formula, case, theory, remark, result
unsupported (112) nanosheet comprising 8 cationic layers of t-ZrO2 (P42/nmc), "orientation given for a 3.6 × 3.6 × 5.2 Å bulk cell, each surface carrying 4 adsorbed H2O per 37 Å²", r²SCAN on r²SCAN+rVV10 geometries, not checked against measurements; it may have no barrier to the lower form; sensitive to the arrangement of H; only metastable, magnitude of the vacuum-level offset between the two faces 0.01 eV
unsupported (001) nanosheet comprising 6 cationic layers of t-Hf0.5Zr0.5O2 (P42/nmc), "orientation given in the axes of a 3.6 × 3.6 × 5.2 Å cell, Hf planes alternating with Zr planes, 2 NH3 per surface, in-plane cell area 26 Å²", r²SCAN on r²SCAN+rVV10 geometries, not checked against measurements; it may have no barrier to the lower form; sensitive to the arrangement of H; only metastable, magnitude of the vacuum-level offset between the two faces 0.00 eV
"m-HfO2 (011) slab in vacuum (P21/c, 8 cation layers)", "1 HF(ads) per side per cell, cell area 37 Å²", LDA on r²SCAN+rVV10 geometries, not checked against measurements; sensitive to the arrangement of H, magnitude of the vacuum-level offset between the two faces 0.00 eV
freestanding anatase-phase (I41/amd) TiO2 nanosheet with (101) faces and 4 cation layers, "2×1 surface unit cell, area 39 Å², NH3 adsorbed on both sides, 2 on each", LDA on r²SCAN+rVV10 geometries, not checked against measurements; sensitive to the arrangement of H, magnitude of the vacuum-level offset between the two faces 0.01 eV
"a free-standing (01-12) film of 8 cation layers cut from α (corundum, R-3c) Al2O3", "indexed on a 4.8 × 4.8 × 13.0 Å cell, with 1 H2O taken up on each face per 24 Å² cell", PBEsol on r²SCAN+rVV10 geometries, not checked against measurements; sensitive to the arrangement of H, magnitude of the vacuum-level offset between the two faces 0.01 eV
a free-standing (100) film of 6 cation layers cut from rutile (P42/mnm) SnO2, "2×1 cell, with 2 HCl taken up on each face per 30 Å² cell", r²SCAN+rVV10, not checked against measurements; sensitive to the arrangement of H, "magnitude of the vacuum-level offset between the two faces 0.00 eV; ΔIP vs. bare film (bulk VBM reference, mean of both surfaces) -0.02 eV"
(11-20) slab in vacuum with 10 cation layers cleaved from bulk wurtzite AlN (space group P6_3mc), "1 HF(ads) per side per cell, cell area 27 Å²", r²SCAN on r²SCAN+rVV10 geometries, not checked against measurements; sensitive to the arrangement of H, magnitude of the vacuum-level offset between the two faces 0.01 eV